DFT results

According to HSE06@PBE, the (100) surface of ferruccite (NaBF4) in #63 (t_film = 3.4 Å) has an ionization energy of 11.05 eV.
According to DFT (r2SCAN), IrNiAg5 in Cm has a calculated bandgap energy of 0.00 eV.
At the WC level, Pb_Si in alpha-Pt2Si (1-in-8 replacement) shows a density of states within about 0.4 eV of the Fermi energy of 0.274 states/eV per atom.
At the DFT (r2SCAN) level, Ge_Sn in inverse Heusler Mn2RuSn (1-in-8 replacement) (remark: doubtful: the run may have ended in a false, metastable or unconverged electronic or spin state) shows a length of lattice vector a of 6.283 angstrom, an average distance from the dopant site to its 8 nearest neighbors of 2.616 angstrom and a ΔV_atom/V_atom of -1.258 %.
According to mTASK, the (110) Cu1 H2 K1 surface in #12 (t_film = 16.6 Å) has an ionization energy of 2.40 eV.
At the DFT (r2SCAN) level, Al_Cd (site 2 of 6) in Cd1 O1 in #156 (1-in-24 replacement) (remark: doubtful) shows a M_tot per cell of 0.486 μ_B and a highest spin moment of any atom of 0.013 μ_B.
According to DD-PBE0, Cl6 Cs1 In1 Pb1 in #149 has a calculated bandgap energy of 5.94 eV.
At the DFT (PBEsol) level, the (100) surface of PdAu2In in I-4m2 (6.2 Å film) shows a workfunction of 4.71 eV.
According to DFT (PBEsol), the (010) Ag1 Ga1 Te3 Zn1 surface in #8 (t_film = 6.5 Å) has a surface energy σ of 0.31 J/m^2.
According to hybrid DFT (HSE06), the (100) Cd4 Hg1 S1 Se4 surface in #44 (t_film = 6.4 Å) has a surface energy σ of 0.32 J/m^2.
According to r²SCAN+SOC, the (110) Ge1 Si3 V1 W1 surface in #99 (t_film = 9.0 Å) has a density of states within about 0.2 eV of the Fermi energy of 0.622 states/eV per atom.
According to DFT (r2SCAN), Fe_Si in alpha-cristobalite SiO2 (Fe doping level: 6.25%) has a M_tot per cell of 4 μ_B and a highest spin moment of any atom of 3.099 μ_B.
At the HISS+SOC level, the (11-20) Ba2 O2 Se1 Te1 Zn2 surface in #156 (t_film = 8.4 Å) shows an E_vac − E_CBM of 1.64 eV.
At the DFT (r2SCAN) level, N substituting for B (site 4 of 4) in B3Si in Imma (1 in 24) shows an energy of substitution of 3.33 eV.
At the r²SCAN+rVV10 level, S1 Sb2 Te2 in #166 shows a heat of formation of -0.21 eV per atom.
According to DFT (r2SCAN), Au2 Ba1 Sb1 Sn1 in #119 has a volume of 26.9 Å3/atom.